First-principles data

| formula | symmetry | method | remark | energy of mixing from SrBiF5 and CaBiF5 in the C2/c structure [meV/atom] |
|---|---|---|---|---|
| SrCaBi2F10 | C2 | r²SCAN | doubtful: the cell and its end members may not have kept one structure | 2.224 |